Computed values

tetragonal ordered Ge0.5Si0.5O2 (I-4m2)
functional: PBE
conduction-band effective mass: 0.37 m0

orthorhombic O6 Sc1 Tl1 Zr2 (Amm2)
functional: PBE
remark: doubtful
conduction-band effective mass: 1.08 m0

trigonal C1 Ga2 S1 (P3m1)
functional: PBEsol
remark: doubtful
conduction-band effective mass: 0.38 m0

cubic Cl3 Na1 Tl1 (Fm-3m)
functional: r²SCAN
conduction-band effective mass: 0.28 m0

tetragonal Re1 S4 Tl1 (I41/amd), at 2 GPa
functional: revTPSS
conduction-band effective mass: 0.60 m0

Ge2SbInSe5 (P3m1)
functional: PBE
remark: doubtful
conduction-band effective mass: 0.36 m0

magnesite (MgCO3) (R-3c), +3% biaxial strain in the (11-20) plane
functional: PBE
conduction-band effective mass: 1.09 m0

orthorhombic Ca2 O6 Sc1 Ta1 (Pmm2)
functional: r2SCAN+rVV10
remark: doubtful
conduction-band effective mass: 0.79 m0

Sn3N4 (I-43d)
functional: PBEsol
remark: doubtful: the gap is so narrow that the bands may be inverted
conduction-band effective mass: 0.09 m0

monoclinic ordered Sn0.5Ge0.5Se0.5Te0.5 (Pm)
functional: GLLB-SC
conduction-band effective mass: 0.26 m0

In3GaO6 (R3), +1.12% shear strain between [0001] and [11-20]
functional: PBE+D3(BJ)
conduction-band effective mass: 0.14 m0

tetragonal ordered Sr0.5Ca0.5HfO3 (P4/mmm)
functional: PBE
conduction-band effective mass: 0.48 m0

YSc2InN4 (I4/mmm)
functional: PBE
conduction-band effective mass: 0.32 m0

hexagonal As1 B6 N5 (P-6m2)
functional: rev-vdW-DF2
conduction-band effective mass: 0.09 m0

rhombohedral YOF (R-3m)
functional: mBJ
conduction-band effective mass: 1.40 m0

defect chalcopyrite HgGa2S4 (I-4)
functional: PBE+D3(BJ)
conduction-band effective mass: 0.20 m0

rhombohedral Al2 N5 Sc2 Y1 (R3m), +0.75% biaxial strain in the (10-10) plane
functional: PBE
remark: doubtful: the gap is so narrow that the bands may be inverted
conduction-band effective mass: 0.30 m0

trigonal Cd3 Pb1 S3 Se1 (P3m1), on the lattice of Cd3HgS3Se
functional: PBE
conduction-band effective mass: 0.26 m0

orthorhombic O6 Si2 Sn1 (C222), +3% biaxial strain in the (100) plane, other dimensions held
functional: r²SCAN
conduction-band effective mass: 0.61 m0

monoclinic N4 O4 Sb1 Ta3 (Cm)
functional: r²SCAN
conduction-band effective mass: 1.65 m0

tetragonal ordered Sn0.5Ge0.5S (P4mm)
functional: PBE
remark: doubtful: the gap is so narrow that the bands may be inverted
conduction-band effective mass: 0.30 m0

monoclinic ordered GeS0.375Se0.5Te0.125 (Pm), +4.5% shear strain between [001] and [010]
functional: GLLB-SC
conduction-band effective mass: 0.26 m0

Sn2ScTaO6 (P4/mmm)
functional: PBEsol
conduction-band effective mass: 0.23 m0

WMoO6 (P21)
functional: PBEsol
remark: doubtful
conduction-band effective mass: 0.46 m0